formula & space group & case & theory & remark & result \\
\hline
zinc-blende gallium arsenide & - & vanadium-on-gallium substitution, in its lowest form at each charge & HSE06 & - & isotropic principal value of the elastic dipole (positive if it expands the crystal) (charge 0) 1.0 eV \\
surface step SiI$_{3}$N(C(CH$_{3}$)(NCH(CH$_{3}$)$_{2}$))(CH(CH$_{3}$)$_{2}$)* → SiI$_{3}$* + iPr-amd* on Ni/Si-terminated NiSi (010) (cell setting b < a < c) & - & iPr-amd: N,N'-diisopropylacetamidinate & optB88-vdW//rev-vdW-DF2 & the same calculation in rev-vdW-DF2 missed its lab check; the surface itself rearranges; a lower path, on which other bonds change too, may exist; only an estimate, as no saddle converged; further bonds break past the saddle & energy of the transition state relative to the gas-phase reactant -0.34 eV \\
clean Ge(001)-(2×1) apart from the reaction site & - & reaction I* + H* → HI(g) (recombinative desorption) at the two atoms of one dimer (Ge-I and Sn-H), 2.56 nm² cell & rev-vdW-DF2//r2SCAN+rVV10 & not checked against measurements & reaction energy (to the separated products) 1.54 eV; reaction energy (to the adsorbed products, before desorption) 1.11 eV; desorption energy of the gaseous product 0.43 eV \\
gaseous GaMe(NEt2) & - & name: (diethylamido)(methyl)gallium & G0W0@ωB97X-D3(BJ)//ωB97X-D3(BJ) & not checked against measurements & binding energy of occupied level 1 (counted from the highest, with levels of like energy grouped) 7.2 eV; binding energy of occupied level 2 (counted from the highest, with levels of like energy grouped) 8.1 eV; binding energy of occupied level 3 (counted from the highest, with levels of like energy grouped) 10.2 eV; binding energy of occupied level 4 (counted from the highest, with levels of like energy grouped) 10.7 eV; binding energy of occupied level 5 (counted from the highest, with levels of like energy grouped) 12.0 eV; binding energy of occupied level 6 (counted from the highest, with levels of like energy grouped) 12.4 eV \\
amorphous InGaZnO4 with 6.9 OH per nm² & - & C atom (bonded to 2 H, C and In) of intact adsorbed (3-dimethylaminopropyl)dimethylindium, coverage 0.86 per nm² & r2SCAN on r2SCAN+rVV10 geometries & one small patch, and a learned potential made the glass; the surface is metastable, as it has a lower form; partly dissociated, with a bond stretched by over 18%; a bond of the surface opens & Bader charge of C (ground state) -0.33 e; Bader charge of C (with the core hole, counting its charge) -1.11 e; adsorbate's gain of Bader electrons with the core hole (which overstates the charge transfer) 0.11 \\
wet-etch step in which aqueous HF$_{2}$⁻ breaks the Sn-O bond of the SnO$_{2}$ cluster model Sn(OH)$_{3}$-OSn(OH)$_{3}$ & - & no further explicit waters, etchant at 1 mol/L, a path on which the metal first binds the new group & ωB97M-V/SMD//B3LYP-D4 & this method missed its lab check; the metal has fewer neighbors than in many solids, so may react far more easily than its film; the metal may hold too few waters; with so few waters the barrier may be far off; ωB97M-V's barriers on metals are below measured ones; forms with a further bridge, which can be much lower, were left out & Gibbs energy barrier at 25 °C (largest rise from the reactants or any minimum reached first) 52.7 kJ/mol; log10 of the Eyring rate per bond in s⁻¹ (25 °C, 1 mol/L of etchant) 3.6 \\
β-Si$_{3}$N$_{4}$(0001) (NH$_{2}$: 6.0 nm⁻², NH: 6.0 nm⁻²) & - & band of the rock of NH2 bonded to Si (the 3rd highest in wavenumber of 3 such; one mode per cell) at the reacting site after the step N-H* + Hf(NEtMe)4 → N-Hf(NEtMe)3* + HNEtMe, 1.5 nm² cell & PBEsol & not checked against measurements; the product may have lower forms; rough, from few k-points & infrared intensity (per cell, summed over both in-plane directions) 160 km/mol \\
clean (-111)-oriented monoclinic HfO$_{2}$ surface & - & Cl atom (bonded to 2 Hf of the surface) of reacted PCl3 (split into Cl2P (on Hf and O) and Cl (on Hf)), coverage 0.76 per nm² & HSE06 ΔSCF on r2SCAN+rVV10 geometries & its lab check passed, but had no case like this; other products may be lower & core-level Cl 2p3/2 binding energy (from the vacuum level of the adsorbate-free surface, calibrated to one measured line) 203.50 eV \\
tetragonal ordered Ga$_{0.5}$Al$_{0.5}$Sb & #115 & hydrogen-on-antimony substitution (HSb), an ordered alloy & HSE06 & spin-orbit coupling matters here, and is left out & transition level above valence band (0/-2) 0.66 eV; transition level below conduction band (0/-2) 0.44 eV \\
reaction ScCp2Cl* → Sc(cyclo[CCHCHCHCH])CpCl* + H* on Al/Sc-terminated Al3Sc(111) precovered with 5.4 C2H5 per nm² & - & 2.03 nm² cell & RPBE//rev-vdW-DF2 & the barrier may be too high, as the path starts above the reactants' lowest state; the reactant is unbound in this method, so this means little & activation barrier from the adsorbed reactant 3.37 eV \\
hydroxylated m-ZrO$_{2}$(001) at a bridging OH coverage of 7.5 nm⁻² & - & surface O atom (bonded to H and 2 Zr; donating an H bond to O; 0.2 Å below the adsorbate-free surface's top heavy atom) beside the adsorbed product of the step O-HfCl3* + H2O → O-HfCl2(OH)* + HCl (earlier: HfCl4 binds at O-H and loses Cl as HCl), coverage 0.93 per nm² & r2SCAN ΔSCF on r2SCAN+rVV10 geometries & its lab check passed, but had no case like this; the product may have lower forms & core-level O 1s binding energy (from the vacuum level of the adsorbate-free surface, calibrated to one measured line) 536.08 eV; core-level O 1s binding-energy shift (relative to the substrate's own line) 1.06 eV; initial-state part of the O 1s shift (relative to the substrate's own line) 0.17 eV; final-state (screening) part of the O 1s shift (relative to the substrate's own line) 0.89 eV \\
reaction [Ti(H$_{2}$O)$_{6}$]³⁺ + H$_{3}$SiO$_{4}$⁻ ⇌ [Ti(H$_{3}$SiO$_{4}$)(H$_{2}$O)$_{5}$]²⁺ + H$_{2}$O in aqueous solution & - & ligand, in any protonation state: silicate & ωB97M-V/SMD//B3LYP-D4 with no outer waters & this method missed its lab check; the method's mean absolute error on like measurements is 9.3 log units & log10 of the binding constant at 25 °C 22.5; standard Gibbs energy of reaction at 25 °C -128.3 kJ/mol \\
diamond cubic Si & Fd-3m & Al on Si's site next to interstitial C, net spin 1 μB at charge 0 and 0 μB at charge -1, in a metastable form at charge -1 & HSE06 & - & transition level above valence band (0/-1) 0.92 eV; transition level below conduction band (0/-1) 0.22 eV \\
alpha-quartz SiO2 & P3221 & Pb on Si's site, charge -1, spin 1/2, about C1 symmetry, nucleus: O with 1 Si at 1.59 Å and 1 Pb at 2.18 Å, 2.18 Å from the atom with the most spin & HSE06 & - & principal ¹⁷O hyperfine value (smallest in size) -70.9 MHz; principal ¹⁷O hyperfine value (middle in size) -71.3 MHz; principal ¹⁷O hyperfine value (largest in size) -197 MHz; core-polarization part of the isotropic ¹⁷O hyperfine coupling 34.5 MHz \\
fluorinated TiO$_{2}$ anatase (101), 5.2 terminal and 5.2 bridging F atoms per nm² & - & etch step *TiF2 + HF(g) → *TiF2-F + H (on 1 O) (HF splitting its H-F bond), 1.16 nm² cell & HSE06-D3(BJ)//r2SCAN+rVV10 & not checked against measurements & adsorption energy before reaction (negative if bound) -0.20 eV; reaction energy (from the separated reactants to the product) 0.70 eV \\
O vacancy with added 2 H near the interface of HfO2/SiO2 on Si(001) & - & 0.1 Å into the amorphous SiO2 from interface 1, the upper (001) face of Si against SiO2 & HISS & one site in one model; one charge is only metastable; the passivant doesn't stay bonded at the defect; the same calculation in HSE06 missed its lab check & transition level above valence band of Si (+2/0) -1.00 eV; transition level above valence band of Si (+1/0) -2.18 eV \\
interstitial H in amorphous In-Nb oxide (In:Nb = 5:1) & - & charge -1, as a hydroxyl whose O is bonded to In at 2.15 Å, In at 2.28 Å, In at 2.36 Å, with the next O 1.75 Å from H & r²SCAN & a learned potential made the glass; this method's wavenumbers just missed their lab check & harmonic O-H stretch wavenumber 3392 cm-1; O-H bond length 0.981 Å; Bader charge of H 0.62 e \\
AlN(10-10) surface with one NH$_{2}$ bonded to each topmost Al atom and one H to each topmost N atom & - & reaction N-H* + AlH3(NMe3) → N-AlH2(NMe3)* + H2 (first ligand exchange), 0.93 nm² cell & r2SCAN+rVV10 & other bonds change too & zero-point correction to the reaction energy (from the separated reactants to the separated products) -0.15 eV \\
H-covered Ge(110) with one adatom bound to each topmost Ge & - & etch step (*Ge)(*GeH)GeCl2 + HCl(g) → (*Ge)GeCl3 + *GeH2 (HCl breaking the Ge-Ge chain bond; once the site has reacted with 1 HCl), 1.36 nm² cell & HSE06-D3(BJ)//r2SCAN+rVV10 & not checked against measurements; other bonds change too & reaction energy (from the separated reactants to the product) 0.21 eV \\
amorphous Al2O3 on amorphous SiO2 & - & O atom (bonded to 2 Al at 1.68 to 1.70 Å with an angle of 164°; 3.0 Å from the defect's centre; 4.8 Å into the amorphous Al2O3 from the interface) at an O vacancy with added 2 H (charge 0; 2.2 Å into the amorphous Al2O3 from the interface) in a stack & PBEsol ΔSCF on HSE06 geometries & atoms' shifts narrowly missed their lab check; one small model of the interface & core-level O 1s binding-energy shift (relative to the same atom without the defect) -0.08 eV; initial-state part of the O 1s shift (relative to the same atom without the defect) -0.03 eV; final-state (screening) part of the O 1s shift (relative to the same atom without the defect) -0.05 eV \\
hexagonal hafnium & #194 & tin diffusion via vacancies, on Hf's site, paired with a vacancy of Hf & r²SCAN & this method missed its lab check on differences between solutes & activation energy of diffusion with equilibrium vacancies 3.39 eV; activation energy of diffusion at a fixed vacancy concentration 0.87 eV \\
gallium zinc oxide (amorphous, 2 Ga per 1 Zn) & - & O atom (bonded to 3 Ga; to 2 Ga and 1 Zn without the defect; 2.77 Å from the defect) at interstitial H (charge +1; as a hydroxyl; nearest metals Ga at 2.4 Å, Ga at 2.5 Å, Zn at 2.5 Å, Ga at 2.6 Å and Ga at 3.4 Å) & r²SCAN & not checked against measurements; a learned potential made the glass; includes a lasting rearrangement of the glass; without the cell's charged background, about 0.2 eV higher per unit of positive charge; with the core hole its sign may differ & initial-state O 1s binding-energy shift (relative to its element's mean in the defect-free film) 0.08 eV; initial-state O 1s binding-energy shift (relative to the same atom without the defect) -0.12 eV \\
bare Ir(111) & - & band of the antisymmetric deformation of CH3 bonded to Si (6 modes per cell) at the reacting site before the step SiMe3* → SiMe2* + Me* (earlier: SiMe3(NMe2) dissociates at its bond to NMe2), 1.0 nm² cell & rev-vdW-DF2 & not checked against measurements & infrared intensity (per cell, field normal to the surface) 1.4 km/mol \\
V_O with 2 N substituting for 2 adjacent O, near the amorphous La$_{2}$O$_{3}$/amorphous SiO$_{2}$ interface & - & 0.5 Å into the amorphous La2O3 from interface 1 & TASK & one site in one model; involves a charge at which the stack's own anions bond to each other; the same calculation in HSE06 missed its lab check & transition level above valence band of amorphous La2O3 (+2/0) 0.68 eV \\